DFT results

Si5C3 (space group P-43m) by PET-OMAD-S (machine-learned potential) => lowest zone-centre optic mode frequency (negative when imaginary) 236.6 cm-1